DFT results

rev-vdW-DF2 run on adsorbate-free Cu(111) surface, ordered monolayer of the sulfonic acid C6H6O3S (R-SO3H → RSO3* + ½ H2, R = phenyl), packing density 5.21 molecules/nm², 2 per supercell finished: mean molecule–substrate bond count = 2.5 per molecule, average length of the bonds between the molecule's oxygen and surface copper = 2.06 angstrom